Computed values

crystal	symmetry	system	functional	remark	result
BeCdHgTe3	P3m1	-	GGA-PBEsol	-	formation energy -0.21 eV/atom
Pt4AuZn3	I4/mmm	-	r²SCAN	-	volume 14.8 Å³/atom
orthorhombic TiNiSi	-	ε_[100] = -1%, uniaxial	OFR2	-	computed band gap 0.00 eV
Pd2Pb	P63/mmc	-	HSE06	doubtful: it includes the strain energy of another functional's geometry	formation energy -0.43 eV/atom
RbInBiH	P3m1	-	rev-vdW-DF2	-	volume 30.9 Å³/atom
Ag2HgSiS4	Pmn21	(001) plane strained biaxially by -4.5%	HSE06	-	longest distance from Si to its first shell of neighbours 2.118 Å; strain normal to the (001) plane 3.989 %
Hf2Fe2Ir2InGa	P-4m2	in the Hf2Fe2Ir2AlGa lattice	r²SCAN	-	density of states within about 0.4 eV of the Fermi level 0.281 states/eV per atom
CsKO8BrCl	R3m	-	SCAN	-	onset of strong absorption (10 per μm) 5.915 eV; reflectance at 589 nm 5.557 %; refractive index at 589 nm 1.617; extinction coefficient at 589 nm 0.000; refractive index at 193 nm 1.982; extinction coefficient at 193 nm 0.548